DFT results

According to PBEsol, the (10-10) surface of Ca3Pd2In3Ge (P-62m) (6.6 Å film) (remark: doubtful) has a density of states within about 0.2 eV of the Fermi level of 0.534 states/eV per atom.

At the optB86b-vdW level, AlIrMo (Imma) shows a density of states within about 0.2 eV of the Fermi level of 0.702 states/eV per atom.

According to PBEsol, the (110) surface of TiNbWAl (P4mm) (9.2 Å film) has a density of states within about 0.2 eV of the Fermi level of 0.861 states/eV per atom.

According to r2SCAN+SOC, the (101) facet of AgPdZr4 (P4/mmm) (12.6 Å slab) has a density of states within about 0.2 eV of the Fermi level of 0.801 states/eV per atom.

According to BEEF-vdW, the (100) facet of PdSr3Ba2 (Immm) (8.8 Å slab) has a density of states within about 0.2 eV of the Fermi level of 1.022 states/eV per atom.

At the r2SCAN level, the (100) facet of Ru2CaGeAs (I4mm) (4.2 Å slab) shows a density of states within about 0.2 eV of the Fermi level of 0.924 states/eV per atom.

At the HSE06 level, Al2Ga2Rh3 (R-3m) shows a density of states within about 0.2 eV of the Fermi level of 0.400 states/eV per atom.

According to HSE12, Zn2La4O (I4/mmm) has a density of states within about 0.2 eV of the Fermi level of 0.213 states/eV per atom.

According to LDA, the (110) facet of CuPdHf (P4/mmm) (9.5 Å slab) has a density of states within about 0.2 eV of the Fermi level of 0.541 states/eV per atom.

At the HISS level, the (11-20) facet of In2TaTi3 (P-3m1) (9.3 Å slab) shows a density of states within about 0.2 eV of the Fermi level of 0.627 states/eV per atom.

According to PBEsol, Ni3W (P6_3/mmc) has a density of states within about 0.2 eV of the Fermi level of 0.965 states/eV per atom.

According to vdW-DF3-opt2, ScNb2B4 (Immm) has a density of states within about 0.2 eV of the Fermi level of 0.241 states/eV per atom.

At the HSE03 level, HfZr2NbN4 (P4/mmm) shows a density of states within about 0.2 eV of the Fermi level of 0.318 states/eV per atom.

At the PBEsol level, the (001) facet of InNb4Te4Se4 (F-43m) (16.5 Å slab) shows a density of states within about 0.2 eV of the Fermi level of 0.505 states/eV per atom.

At the HSE06 level, the (100) facet of TiSiSb (P4/nmm) (10.8 Å slab) shows a density of states within about 0.2 eV of the Fermi level of 0.464 states/eV per atom.

At the vdW-DF3-opt1 level, the (100) facet of Ni5Ta (Cmmm) (5.4 Å slab) shows a density of states within about 0.2 eV of the Fermi level of 1.119 states/eV per atom.

At the r2SCAN level, a slab model of the (001) surface of SnGaMn (thickness ≈ 12 Å, In substituted for the outermost Sn) shows a density of states within about 0.2 eV of the Fermi level of 0.480 states/eV per atom, a spin polarisation near the Fermi level of 13.30 % and a largest spin moment on one atom of 3.215 μB.

At the HSE06 level, the (110) facet of PtRhMnMg (F-43m) (4.3 Å slab) shows a density of states within about 0.2 eV of the Fermi level of 0.359 states/eV per atom, a spin polarisation near the Fermi level of -17.33 % and a largest spin moment on one atom of 4.301 μB.

At the r2SCAN level, the (110) facet of Ir2TaMg (P4/mmm) (6.3 Å slab) shows a density of states within about 0.2 eV of the Fermi level of 0.764 states/eV per atom.

According to PBEsol, CoLaAs2 (P4/nmm) has a density of states within about 0.2 eV of the Fermi level of 0.618 states/eV per atom, a spin polarisation near the Fermi level of 24.86 % and a largest spin moment on one atom of 0.348 μB.

According to r2SCAN, the (001) surface of Au5Cu4Ga2 (C2/m) (9.6 Å film) has a density of states within about 0.2 eV of the Fermi level of 0.327 states/eV per atom.

At the HSEsol level, Al4Ni3Rh (P4/mmm) shows a density of states within about 0.2 eV of the Fermi level of 0.231 states/eV per atom.

According to HSEsol, a slab model of the (110) surface of AgAuMg2 (thickness: approx. 9 Å) has a density of states within about 0.2 eV of the Fermi level of 0.292 states/eV per atom.

At the HSE06 level, the (001) facet of PbLa (I4_1/amd) (11.0 Å slab) shows a density of states within about 0.2 eV of the Fermi level of 0.614 states/eV per atom.

At the EV93 level, the (11-20) facet of NiCo2PdGe2 (P3m1) (6.0 Å slab) shows a density of states within about 0.2 eV of the Fermi level of 0.828 states/eV per atom, a spin polarisation near the Fermi level of -25.17 % and a largest spin moment on one atom of 1.225 μB.

At the vdW-DF level, the (110) surface of CrMnAl2 (P4mm) (8.2 Å film) shows a density of states within about 0.2 eV of the Fermi level of 0.543 states/eV per atom.

According to LDA, a (110) film of Y2CuGa (about 7 Å thick, with Au for the outermost Ga) has a density of states within about 0.2 eV of the Fermi level of 0.842 states/eV per atom.

At the HSE06 level, the (101) surface of MoIr (P4/mmm) (8.9 Å film) shows a density of states within about 0.2 eV of the Fermi level of 0.622 states/eV per atom.

At the WC level, the (11-20) facet of InSr3O (P6_3/mmc) (10.9 Å slab) shows a density of states within about 0.2 eV of the Fermi level of 0.752 states/eV per atom.

At the PBEsol level, the (11-20) facet of Cu2Hf (P6/mmm) (10.6 Å slab) shows a density of states within about 0.2 eV of the Fermi level of 0.784 states/eV per atom.

According to AM05, Al2Nb3 (P4/mbm) has a density of states within about 0.2 eV of the Fermi level of 0.409 states/eV per atom.

According to HSE06, the (110) facet of Sc5SiS4 (I4/m) (17.5 Å slab) has a density of states within about 0.2 eV of the Fermi level of 0.359 states/eV per atom.